## TiNiAl6 (C2), -1.6% uniaxial strain along [100]
r2SCAN meta-GGA results
density of states within about 0.4 eV of the Fermi level: 0.376 states/eV per atom
energy relative to the unstrained cell: 2.043 meV/atom
uniaxial stress, positive in tension: -2.841 GPa